PBEsol + Landauer transport run on Σ9 (7 7 10)/(-1 -1 14)[1-10] asymmetric tilt grain boundary in bcc Ta (remark: the same calculation in r2SCAN missed its lab check; may include another fault beside the boundary; may depend on the cell's size) finished: specific resistance = 1.15 fΩ m², mean electron reflection probability (incident from the (7 7 10) grain) = 67.0 %, mean electron reflection probability (incident from the (-1 -1 14) grain) = 67.8 %, Landauer conductance per area = 0.5841 ×10¹⁵ S/m²
LAK + Landauer transport run on the Σ13 (510)[001] symmetric tilt grain boundary in C11b WSi2 (remark: the same calculation in r2SCAN missed its lab check on pure metals' clean boundaries; sensitive to the cell, as the crystal has few channels) finished: specific resistance = 7.48 fΩ m², mean electron reflection probability = 48.7 %, Landauer conductance per area = 0.06506 ×10¹⁵ S/m²
PBEsol + Landauer transport run on Mo2N (fcc metal with ordered N in half of its octahedral holes)(001) / fcc Rh(111) junction, listed bottom to top, common cell with 5:15 surface unit cells, peak strain 1.9%, successive crystals' close-packed directions rotated 4° (remark: the same calculation in r2SCAN missed its lab check on sharp joins of pure metals; an idealized interface; may not be converged) finished: specific resistance = 1.72 fΩ m², mean electron reflection probability (incident from the lower Mo2N) = 53.1 %, mean electron reflection probability (incident from the upper Rh) = 82.4 %, Landauer conductance per area = 0.3933 ×10¹⁵ S/m²
LAK + Landauer transport run on the (10-14) twin boundary in WC-type TaN (remark: the same calculation in r2SCAN missed its lab check on pure metals' clean boundaries; a lower structure may exist; sensitive to the cell, as the crystal has few channels; may not be converged) finished: specific resistance = 348 fΩ m², mean electron reflection probability = 86.8 %, Landauer conductance per area = 0.002498 ×10¹⁵ S/m²
r²SCAN + Landauer transport run on bcc molybdenum (001) junction containing 6.7 nitrogen atoms per square nanometre at the interface, stacking from bottom to top, close-packed rows parallel (remark: this method missed its lab check on sharp joins of pure metals; an idealized interface; a lower electronic state may exist; it has moments that may be an artifact) finished: specific resistance = 1.22 fΩ m², mean electron reflection probability = 60.2 %, Landauer conductance per area = 0.4947 ×10¹⁵ S/m²
LAK + Landauer transport run on C11b MoSi2(110) / 4 atomic planes of bcc W(110) / C11b MoSi2(110) junction, bottom-up layer order, 4:10:4 surface meshes in the common cell, largest strain 0.7%, in-plane misorientation of close-packed rows 4° between layers 1 and 2 and 4° between layers 2 and 3 (remark: the same calculation in r2SCAN missed its lab check on sharp joins of pure metals; an idealized interface; sensitive to the cell, as the crystal has few channels) finished: specific resistance = 20.7 fΩ m², mean electron reflection probability = 68.3 %, Landauer conductance per area = 0.03307 ×10¹⁵ S/m²